When TiW(PO₄)₃ in R3c is calculated with r2SCAN+U shifted to the HSE06 gap, the ordinary index n_o at 589 nm (E ⊥ c) is 2.03 and the n_c(589 nm) is 2.21.
When (C₁₀H₆)(C₈H₄N₂) in P1̄ is calculated with r2SCAN+rVV10, the energy separation ΔE to the next valence band is 0.56 eV.
When Rb₂TeS₂ in Cmc2₁ is calculated with r2SCAN+rVV10, the average volume per atom is 31.7 Å3/atom.
When Zr2GaGe3 in Amm2 is calculated with r2SCAN, the elastic constant C11 is 232 GPa, the elastic constant C12 is 93.8 GPa, the elastic constant C13 is 66.6 GPa, the elastic constant C22 is 220 GPa, the elastic constant C23 is 62.1 GPa and the elastic constant C33 is 171 GPa.
When C₁₂H₂₀CoN₂O₁₂ in P1̄ is calculated with HSE06, the calculated bandgap is 3.29 eV.
We ran r2SCAN on DyFe2Ge2 in I4/mmm and found that its orbital-resolved DOS at E_F for Dy 5d (eV⁻¹ per Dy atom) is 0.35, its orbital-resolved DOS at E_F for Fe 3d (eV⁻¹ per Fe atom) is 0.40, its orbital-resolved DOS at E_F for Ge 4s (eV⁻¹ per Ge atom) is 0.015 and its orbital-resolved DOS at E_F for Ge 4p (eV⁻¹ per Ge atom) is 0.15.
We ran r2SCAN on Rh₅GaB₂ in Immm and found that its ħω_p is 4.05 eV, its Fermi-surface rms average of v_F is 3.44 ×10⁵ m/s, its bulk resistivity × electron mean free path is 11.2 ×10⁻¹⁶ Ω m², its minimum plasma frequency is 3.06 eV, its maximum Drude plasma frequency is 5.47 eV and its product of resistivity and electron mean free path along the most favourable axis is 6.44 ×10⁻¹⁶ Ω m².
When Li(XeF₂)₃(AsF₆) in P2₁ is calculated with r2SCAN+rVV10, the Pugh's ductility index (B/G) is 2.04, the longitudinal sound velocity is 2.46 km/s, the transverse sound velocity is 1.34 km/s, the average acoustic velocity is 1.49 km/s, the Debye temperature is 172 K and the glass limit of κ_lat is 0.43 W m-1 K-1.
We ran HSE06 on Ce₃Pa₂PuN₆ in C2/m and found that its calculated bandgap is 0.00 eV.
We ran r2SCAN+rVV10 on La₂Fe₂I in P6₃/mmc and found that its perceptual lightness L* is 75, its a* is -1, its CIE b* is 4 and its C*_ab is 4.
We ran r2SCAN on AlCmO3 in R-3c and found that its average QTAIM charge of Al is 2.60 e, its Bader partial charge averaged over Cm sites is 2.12 e and its average QTAIM charge of O is -1.57 e.
When KAl₂Br₈ in P1̄ is calculated with r2SCAN+rVV10 shifted to the HSE06 gap, the n(0) is 1.85, the high-frequency dielectric constant is 3.42, the real refractive index (589 nm) is 1.80, the double refraction at long wavelengths is 0.306, the birefringence (λ = 589 nm) is 0.247 and the direct absorption onset at α = 1 μm⁻¹ is 1.65 eV.